Calculated properties

Compound; Method; Remark; Migration energy of the substitutional titanium–rhodium vacancy complex along [-111] [eV]; Migration energy of the substitutional titanium–rhodium vacancy complex along [1-45] [eV]; Ti interstitial(cy) migration barrier along [-111] [eV]; Ti interstitial(cy) migration barrier along [1-45] [eV]
Ti diffusion along the Σ7(321)[-111] STGB in fcc Rh; r2SCAN; this method missed its lab check; 0.94; 1.02; 1.37; 1.37